Computed values

rutile GeO₂, Ag(Ge) center, net spin 0 μB at charge +1 and 1 μB at charge 0, in a metastable form at charge +1 / DFT (r2SCAN) / configuration-coordinate difference ΔQ between the q = +1 and q = 0 equilibrium geometries: 0.99 amu^½ Å / max. atomic displacement, +1/0: 0.09 Å
cubic diamond (C), Al(C)-V(C) pair, net spin 2 μB at charge -1 and 1 μB at charge -2 / DFT (r2SCAN) / configuration-coordinate difference ΔQ between the q = -1 and q = -2 equilibrium geometries: 0.17 amu^½ Å / max. atomic displacement, -1/-2: 0.02 Å
hexagonal La₂O₃, Co(La) center, net spin 5 μB at charge +3 and 6 μB at charge +2 / HISS (remark: the same atoms are lower as another defect; may be a broken-symmetry spin state; the spin is unsure) / configuration-coordinate difference ΔQ between the q = +3 and q = +2 equilibrium geometries: 3.71 amu^½ Å / max. atomic displacement, +3/+2: 0.22 Å
low quartz (SiO₂), C(Si)-F(O) pair, net spin 0 μB at charge +1 and 1 μB at charge 0, in a metastable form at charge +1 / DFT (r2SCAN) (remark: it has rearranged away from the named sites) / configuration-coordinate difference ΔQ between the q = +1 and q = 0 equilibrium geometries: 2.18 amu^½ Å / max. atomic displacement, +1/0: 0.28 Å
sapphire (Al₂O₃), Moᵢ center, net spin 1 μB at charge -1 and 0 μB at charge -2 / DD-r²SCAN (remark: one charge is never the lowest (negative U)) / configuration-coordinate difference ΔQ between the q = -1 and q = -2 equilibrium geometries: 1.23 amu^½ Å / max. atomic displacement, -1/-2: 0.09 Å
cubic Sc₂O₃ in Ia3̄, #206, V(Sc) center, on the Sc site with 6 O neighbours at a mean 2.12 Å, net spin 0 μB at charge -1 and 1 μB at charge -2, in a metastable form at charge -2 / DD-r²SCAN (remark: one charge is never the lowest (negative U)) / configuration-coordinate difference ΔQ between the q = -1 and q = -2 equilibrium geometries: 5.23 amu^½ Å / max. atomic displacement, -1/-2: 0.81 Å
GaN, P(N)-V(N) pair, net spin 1 μB at charge 0 and 0 μB at charge -1 / HISS / configuration-coordinate difference ΔQ between the q = 0 and q = -1 equilibrium geometries: 2.73 amu^½ Å / max. atomic displacement, 0/-1: 0.18 Å
zinc-blende GaAs in F-43m, Ag on Ga's site, net spin 2 μB at charge 0 and 1 μB at charge -1 / hybrid DFT (HSE06) / configuration-coordinate difference ΔQ between the q = 0 and q = -1 equilibrium geometries: 2.05 amu^½ Å / max. atomic displacement, 0/-1: 0.07 Å
4H-SiC, Cl substitutional on C neighboring a vanadium substitutional on Si, on the hexagonal site of C and the hexagonal site of Si, net spin 2 μB at charge 0 and 3 μB at charge -1, in a metastable form at charge 0 / DFT (r2SCAN) (remark: the spin is unsure; depends on the cell's size) / configuration-coordinate difference ΔQ between the q = 0 and q = -1 equilibrium geometries: 0.99 amu^½ Å / max. atomic displacement, 0/-1: 0.14 Å
monoclinic HfO₂, W(Hf)-V(O) pair, on the O site with 4 Hf neighbours at a mean 2.20 Å, net spin 2 μB at charge 0 and 3 μB at charge -1, in a metastable form at charge -1 / DD-r²SCAN / configuration-coordinate difference ΔQ between the q = 0 and q = -1 equilibrium geometries: 2.67 amu^½ Å / max. atomic displacement, 0/-1: 0.14 Å
InGaZnO₄ in P2/m, #10, N(O)-Sn(In) pair, with its cations ordered, on the In site with 6 O neighbours at a mean 2.19 Å and the O site with 1 Ga + 3 In neighbours at a mean 2.15 Å, net spin 1 μB at charge +1 and 0 μB at charge 0 / hybrid DFT (HSE06) (remark: the pair isn't bound at some charges) / configuration-coordinate difference ΔQ between the q = +1 and q = 0 equilibrium geometries: 2.80 amu^½ Å / max. atomic displacement, +1/0: 0.15 Å
GaP, As(Ga) center, net spin 1 μB at charge +1 and 0 μB at charge 0 / hybrid DFT (HSE06) / configuration-coordinate difference ΔQ between the q = +1 and q = 0 equilibrium geometries: 1.36 amu^½ Å / max. atomic displacement, +1/0: 0.09 Å
ordered Hf₀.₅Zr₀.₅O₂ in Pc, #7, Nᵢ center, net spin 0 μB at charge +5 and 1 μB at charge +4, in a metastable form at charge +4 / hybrid DFT (HSE06) (remark: one charge is never the lowest (negative U); an unsure charge correction; a lower structure may be missing) / configuration-coordinate difference ΔQ between the q = +5 and q = +4 equilibrium geometries: 6.04 amu^½ Å / max. atomic displacement, +5/+4: 0.72 Å
cubic Y₂O₃ in Ia3̄, #206, Sb(Y) center, on the Y site with 6 O neighbours at a mean 2.28 Å, net spin 0 μB at charge 0 and 1 μB at charge -1, in a metastable form at charge -1 / DD-r²SCAN (remark: one charge is never the lowest (negative U)) / configuration-coordinate difference ΔQ between the q = 0 and q = -1 equilibrium geometries: 6.49 amu^½ Å / max. atomic displacement, 0/-1: 0.52 Å
rutile (TiO₂), Ni(Ti) center, net spin 1 μB at charge -1 and 2 μB at charge -2 / DD-r²SCAN (remark: depends on the cell's size) / configuration-coordinate difference ΔQ between the q = -1 and q = -2 equilibrium geometries: 2.37 amu^½ Å / max. atomic displacement, -1/-2: 0.14 Å
beta-Ga2O3 in C2/m, Zr on Ga's site next to a vacancy of Ga, on the Ga site with 4 O neighbours at a mean 1.84 Å and the Ga site with 4 O neighbours at a mean 1.84 Å, net spin 2 μB at charge +2 and 1 μB at charge +1 / DFT (r2SCAN) (remark: the same atoms are lower as another defect; one charge is never the lowest (negative U); the spin is unsure; the pair isn't bound at some charges) / configuration-coordinate difference ΔQ between the q = +2 and q = +1 equilibrium geometries: 6.73 amu^½ Å / max. atomic displacement, +2/+1: 0.64 Å
ZnO, Te(O) center, net spin 0 μB at charge +2 and 1 μB at charge +1 / DFT (r2SCAN) (remark: one charge would lose its carrier to a band) / configuration-coordinate difference ΔQ between the q = +2 and q = +1 equilibrium geometries: 7.87 amu^½ Å / max. atomic displacement, +2/+1: 0.84 Å
ZrSiO₄ in I4₁/amd, #141, N(O) center, net spin 1 μB at charge +2 and 0 μB at charge +1, in a metastable form at charge +1 / HISS (remark: one charge is never the lowest (negative U); the same atoms are lower as another defect) / configuration-coordinate difference ΔQ between the q = +2 and q = +1 equilibrium geometries: 1.84 amu^½ Å / max. atomic displacement, +2/+1: 0.11 Å
O vacancy near the interface of HfO2/SiO2 on Si(001) (model 2), 1.0 Å into the amorphous SiO2 from interface 3, the second interface of SiO2 with HfO2, at a site bonded to 2 Si / hybrid DFT (HSE06) (remark: one site in one model; one charge is only metastable; this method missed its lab check; includes rebonding) / configuration-coordinate difference ΔQ between the +1 and 0 charge states: 24.8 amu^½ Å
AlN, Oᵢ center, net spin 1 μB at charge -1 and 0 μB at charge -2, in a metastable form at charge -1 / HISS (remark: one charge is never the lowest (negative U)) / configuration-coordinate difference ΔQ between the q = -1 and q = -2 equilibrium geometries: 2.53 amu^½ Å / max. atomic displacement, -1/-2: 0.38 Å
monoclinic ZrO2 in P21/c, N on O's site, on the O site with 3 Zr neighbours at a mean 2.09 Å, net spin 0 μB at charge +5 and 1 μB at charge +4 / DD-r²SCAN (remark: it has rearranged away from the named sites) / configuration-coordinate difference ΔQ between the q = +5 and q = +4 equilibrium geometries: 2.25 amu^½ Å / max. atomic displacement, +5/+4: 0.24 Å
near-interface V_C at SiO₂/4H-SiC(11̄00), 1.2 Å into the 4H-SiC from interface 2, at a site bonded to 4 Si / hybrid DFT (HSE06) (remark: one site in one model; the carrier is trapped on other atoms nearby; involves a charge that breaks a bond of the interface's own; this method missed its lab check; includes rebonding) / configuration-coordinate difference ΔQ between the 0 and -2 charge states: 14.4 amu^½ Å
interstitial O near the interface of SiO2 on Si0.75Ge0.25(110) strained to Si, 0.3 Å into the Si0.75Ge0.25 from interface 1, bonded to 2 Si at charge 0, bonded to 2 Si at charge -2 / hybrid DFT (HSE06) (remark: one site in one model; one charge is only metastable; this method missed its lab check; includes rebonding) / configuration-coordinate difference ΔQ between the 0 and -2 charge states: 11.3 amu^½ Å
zinc-blende InP in F-43m, Pt on In's site, net spin 3 μB at charge 0 and 2 μB at charge -1 / DD-r²SCAN (remark: the spin is unsure) / configuration-coordinate difference ΔQ between the q = 0 and q = -1 equilibrium geometries: 3.57 amu^½ Å / max. atomic displacement, 0/-1: 0.15 Å
β-Si₃N₄, Ge(Si)-Ge(Si) pair, net spin 0 μB at charge 0 and 1 μB at charge -1 / DD-r²SCAN (remark: one charge is never the lowest (negative U); the pair isn't bound at some charges) / configuration-coordinate difference ΔQ between the q = 0 and q = -1 equilibrium geometries: 2.71 amu^½ Å / max. atomic displacement, 0/-1: 0.25 Å
near-interface oxygen vacancy in a-HfO₂/a-In₂O₃, 0.6 Å into the amorphous In2O3 from interface 1, at a site bonded to 1 Hf + 2 In / hybrid DFT (HSE06) (remark: one site in one model; one charge is only metastable; the glass itself may hold the carrier; a lower state of another sort isn't counted; a lower structure may be missing; this method missed its lab check; includes rebonding) / configuration-coordinate difference ΔQ between the +2 and 0 charge states: 14.1 amu^½ Å
ZnTe, Ge(Zn) center, net spin 1 μB at charge +1 and 0 μB at charge 0 / DD-r²SCAN / configuration-coordinate difference ΔQ between the q = +1 and q = 0 equilibrium geometries: 3.06 amu^½ Å / max. atomic displacement, +1/0: 0.11 Å
2H-MoS2 in P63/mmc, C on S's site, net spin 0 μB at charge 0 and 1 μB at charge -1 / DD-r²SCAN / configuration-coordinate difference ΔQ between the q = 0 and q = -1 equilibrium geometries: 0.89 amu^½ Å / max. atomic displacement, 0/-1: 0.14 Å
sinoite (Si₂N₂O), N(O) center, net spin 1 μB at charge 0 and 0 μB at charge -1 / hybrid DFT (HSE06) / configuration-coordinate difference ΔQ between the q = 0 and q = -1 equilibrium geometries: 1.56 amu^½ Å / max. atomic displacement, 0/-1: 0.26 Å